DFT results

formula; symmetry; system; method; remark; integrated spin density summed over all Hf sites [electrons]; integrated spin density summed over all O sites [electrons]; integrated spin density summed over all Te sites [electrons]
monoclinic HfO2; P21/c; Te on O's site, charge +1, spin 1/2, on the O site with 3 Hf at a mean 2.08 Å, about C1 symmetry; r²SCAN on HSE06 geometries; this charge is never the stable one; 0.12; 0.43; 0.45